{"compound": "C–Ne pair (neutral atoms, isolated)", "system": "most stable electronic state found within the spin-unrestricted approach", "method": "scalar-relativistic Hartree-Fock", "remark": "unlike r2SCAN's", "number of unpaired electrons (nα − nβ) at r = 0.3 Å": 4}